Simulation summary

Calculations on H2(a) → 2 H(a) over Mo(110) predosed with H to 8.0 atoms/nm² (1.12 nm² cell) with harmonic transition-state theory on rev-vdW-DF2 (remark: this method missed its lab check on clean surfaces' barriers) yield a log10 of the backward rate constant in site⁻¹ s⁻¹ at 300 °C and unit coverages of 5.1 and a log₁₀ of the reaction probability per gas-surface collision at 300 °C, without blocking by the layer of 0.0.